Crystal	Space group	Case	Theory	Electron work function [eV]	experimental value
ScNi3 (111) surface	Pm-3m, no. 221	-	r2SCAN	4.1	-
Cu13Ga2 (51-2) surface	C2/m, no. 12	-	r2SCAN	4.8	-
Mn3Fe (012) surface	Pmmm, no. 47	-	r2SCAN	4.5	-
BaVO3 (211) surface	Pm-3m, no. 221	-	r2SCAN	3.4	-
ErPbH	P4/nmm	(111) surface	r2SCAN+rVV10	3.0	-
Zr2Co2Zn (112) surface	Immm, no. 71	-	r2SCAN	4.0	-
TiN (titanium nitride)	-	(100) face	r2SCAN	2.7	TiN (Fm-3m): work function = 3.74 eV (approximate value)
Co2GeP (011) surface	P2_1/c, no. 14	spin-unpolarized	r2SCAN	5.1	-
Fe2MnAl (100) surface	I4/mmm, no. 139	-	r2SCAN	4.2	-
YMn2GeC (110) surface	Cmcm, no. 63	-	r2SCAN	3.1	-
CaGdHg2	Fm-3m	(211) surface	r2SCAN+rVV10	3.2	-
Ti3SbN (110) surface	Pm-3m, no. 221	-	r2SCAN	3.2	-
cubic Laves phase ScNi2 (331) surface	-	spin-unpolarized	r2SCAN	3.6	-
RuPS (100) surface	P2_13, no. 198	-	r2SCAN+rVV10	4.8	-
Ti4CO5 (11-2) surface	C2/m, no. 12	-	r2SCAN	3.5	-
MnIn4 (100) surface	Im-3m, no. 229	-	r2SCAN	3.8	-